Computed values

Formula & Symmetry & System & Functional & Remark & Result \\
\hline
alpha-quartz silicon dioxide & - & complex of a Zr atom occupying a Si lattice site and a Cu interstitial, charge 0, spin 1/2, about C1 symmetry, nucleus: Cu with 3 O at 2.13 to 2.44 Å and 1 Zr at 2.61 Å, part of the defect and with the most spin & DD-PBE0 on HSE06 geometries & this charge is never the stable one & atomic spin population (Voronoi partitioning) 0.420 electrons \\
hafnium orthosilicate (HfSiO$_4$) & I4$_1$/amd & complex of an Al atom occupying a Si lattice site and the O vacancy, charge 0, spin 1/2, about Cs symmetry, nucleus: O with 1 Si at 1.65 Å and 2 Hf at 2.15 to 2.24 Å, 3.85 Å from the atom with the most spin & r2SCAN on HSE06 geometries & - & atomic spin population (Voronoi partitioning) 0.051 electrons \\
HfO2 & Pca21 & Y on Hf's site next to Zr on Hf's site, charge 0, spin 1/2, about C1 symmetry, nucleus: Zr with 7 O at 2.04 to 2.25 Å, part of the defect, 4.38 Å from the atom with the most spin & r2SCAN on HSE06 geometries & the electron may be partly the host's own & atomic spin population (Voronoi partitioning) 0.000 electrons \\
4H-silicon carbide & - & complex of an O atom occupying a C lattice site and Si on the C site, 4H polytype, charge +1, spin 1/2, on the hexagonal site of C and the quasi-cubic site of C, about Cs symmetry, nucleus: Si with 4 C at 1.88 to 1.89 Å, 2.94 Å from the atom with the most spin & HSE06 & this charge is never the stable one & atomic spin population (Voronoi partitioning) 0.026 electrons; net s-electron spin within the atom's projector augmented-wave sphere 0.003 electrons; N$_p$↑ − N$_p$↓ in the atom's PAW sphere 0.005 electrons; atomic d spin population ρ$_d$ (PAW sphere) 0.006 electrons \\
HZO (HfZrO$_4$) & Pc & complex of a F atom occupying an O lattice site and a Sc atom occupying a Hf lattice site, polar orthorhombic phase, Hf and Zr in alternate (001) planes, charge -1, spin 1/2, on the O site with 2 Hf and 1 Zr at a mean 2.11 Å, about C1 symmetry, nucleus: Zr with 7 O at 2.06 to 2.26 Å, 3.52 Å from the atom with the most spin & PBEsol on HSE06 geometries & - & atomic spin population (Voronoi partitioning) 0.033 electrons \\
Si2N2O & Cmc21 & Cr on Si's site, charge +1, spin 1/2, about C1 symmetry, nucleus: Si with 1 O at 1.61 Å and 3 N at 1.70 to 1.77 Å, 3.0 Å from the atom with the most spin & r2SCAN on HSE06 geometries & - & atomic spin population (Voronoi partitioning) 0.009 electrons \\
gallium(III) nitride (GaN) & - & complex of a Ca atom occupying a Ga lattice site and a Cd atom occupying a Ga lattice site, charge -1, spin 1/2, about Cs symmetry, nucleus: Cd with 4 N at 2.15 to 2.18 Å, part of the defect, 2.18 Å from the atom with the most spin & PBEsol on HSE06 geometries & - & atomic spin population (Voronoi partitioning) 0.029 electrons \\
beta-gallium(III) oxide & - & complex of a F atom occupying an O lattice site and a Mg atom occupying a Ga lattice site, charge +1, spin 1/2, on the O site with 3 Ga at a mean 1.91 Å and the Ga site with 6 O at a mean 2.00 Å, about C1 symmetry, nucleus: F with 1 Ga at 1.90 Å and 1 Mg at 2.11 Å, part of the defect, 3.1 Å from the atom with the most spin & HSE06 & - & atomic spin population (Voronoi partitioning) -0.001 electrons \\
A-lanthana & - & complex of a Hf atom occupying a La lattice site and a N atom occupying an O lattice site, charge +1, spin 1/2, on the O site with 6 La at a mean 2.73 Å, about C1 symmetry, nucleus: La with 7 O at 2.35 to 2.85 Å, 4.83 Å from the atom with the most spin & HSE06 & this charge is never the stable one & atomic spin population (Voronoi partitioning) 0.002 electrons; N$_p$↑ − N$_p$↓ in the atom's PAW sphere 0.001 electrons \\
diamond (carbon) & - & complex of a substitutional N impurity and a substitutional S impurity, charge 0, spin 1/2, about Cs symmetry, nucleus: C with 3 C at 1.49 to 1.53 Å and 1 S at 1.77 Å, 1.77 Å from the atom with the most spin & r2SCAN on HSE06 geometries & this charge is never the stable one & atomic spin population (Voronoi partitioning) 0.104 electrons \\
zinc-blende SiGe & - & Nb atom occupying a Si lattice site, an ordered alloy, charge -1, spin 1, about Td symmetry, nucleus: Ge with 3 Si at 2.38 Å and 1 Nb at 2.53 Å, 2.53 Å from the atom with the most spin, mean of 4 alike & DD-PBE0 on HSE06 geometries & - & atomic spin population (Voronoi partitioning) 0.037 electrons \\
diamond cubic Si & Fd-3m & Al on Si's site next to Au on Si's site, charge 0, spin 1, about C3v symmetry, nucleus: Si with 4 Si at 2.35 to 2.36 Å, 7.73 Å from the atom with the most spin, mean of 6 alike & DD-PBE0 on HSE06 geometries & the ground state is unsure & atomic spin population (Voronoi partitioning) 0.013 electrons \\